HSE06 gives Mn_Ga in Ga1 N1 (charge 0, spin 2, about C3v symmetry, nucleus: Ga with 4 N at 1.94 to 1.95 Å, 4.5 Å from the atom with the most spin, mean of 3 alike) (remark: the isotropic part lacks core polarization) a ⁶⁹Ga isotropic hyperfine coupling of 0.23 MHz and a dipolar hyperfine coupling T(⁶⁹Ga) (A∥ = A_iso + 2T) of 0.21 MHz.

HSE06 predicts that V_In in Ga1 In1 O4 Zn1 [P2/m, No. 10] (Ga and Zn ordered in rows, charge -2, spin 1/2, on the In site with 6 O at a mean 2.19 Å, about Cs symmetry, nucleus: Ga with 5 O at 1.87 to 2.17 Å, 4.8 Å from the atom with the most spin, mean of 2 alike) (remark: the isotropic part lacks core polarization) has a ⁶⁹Ga isotropic hyperfine coupling of -2.94 MHz and a dipolar hyperfine coupling T(⁶⁹Ga) (A∥ = A_iso + 2T) of 0.21 MHz.

HSE06 gives Fe_Ga in monoclinic Ga2O3 (charge +1, spin 2, on the Ga site with 6 O at a mean 2.00 Å, about C1 symmetry, nucleus: Ga with 6 O at 1.92 to 2.15 Å, 3.11 Å from the atom with the most spin) (remark: the ground state is unsure; the isotropic part lacks core polarization) a ⁶⁹Ga isotropic hyperfine coupling of 5.84 MHz and a dipolar hyperfine coupling T(⁶⁹Ga) (A∥ = A_iso + 2T) of 0.82 MHz.